Crystal  Symmetry  System  Functional  Remark  Isotropic hf interaction constant a of ⁶⁹Ga [MHz]  Ga-69 dipolar hyperfine constant A_dip (A∥ = A_iso + 2A_dip) [MHz]
wurtzite GaN  #186  complex of Cd at the Ga position and Ge at the Ga position, charge +1, spin 1/2, about C1 symmetry, nucleus: Ga with 4 N at 1.93 to 1.95 Å, 1.95 Å from the atom with the most spin, the higher in isotropic coupling's size of 2 such  r2SCAN on HSE06 geometries  the isotropic part lacks core polarization; in a test radical the isotropic part was over 25% off the all-electron value  -71.4  1.73